At the r2SCAN+rVV10 level, CdBe4Te5 (I-4m2) shows a static permittivity ε_s in the screened Coulomb potential of a point charge of 9.0.

At the r²SCAN level, tetragonal Ir4Mn5NaAs (P4/nmm, no. 129) shows a bulk modulus B of 108 GPa.